DFT results

Q: What does rev-vdW-DF2 give for the reaction O2* → 2 O* on Ru(10-15) precovered with 0.6 cymene per nm² (1.69 nm² cell, cymene: p-cymene) (remark: this method missed its lab check on clean surfaces' barriers; the search may have missed a lower arrangement of the layer; any barrier to entering the layer is left out)?
A: The transition-state energy referenced to the vapor-phase reactant is -2.79 eV.

Q: What does rev-vdW-DF2 give for the dissociation of adsorbed MoOF4 into adsorbed MoOF3 and F on C2H5-precovered Mo(110) (3.6 C2H5 per nm²) (surface cell area 1.12 nm²) (remark: this method missed its lab check on clean surfaces' barriers; the barrier may be too high, as the path starts above the reactants' lowest state)?
A: The transition-state energy referenced to the vapor-phase reactant is -2.95 eV and the ΔE_a,app (covered − clean), with gas-phase reference states is 0.48 eV.